## clean (010) face of orthorhombic NiSi (Pnma, shortest axis b), surface Ni atom (bonded to 4 Si, and to Mo of the adsorbate; 0.1 Å above the adsorbate-free surface's top heavy atom) beside reacted Mo(CO)6 (split into C5MoO5 (on Ni and Si) and CO (on Ni)), surface concentration Γ = 0.89 nm⁻²
r2SCAN+rVV10 results
remark: the thin slab distorts; the surface is metastable, as it has a lower form; other products may be lower
shortest bond length Ni-Si: 2.23 Å
longest bond length Ni-Si: 2.34 Å
bond length Ni-Mo (to the adsorbate): 2.88 Å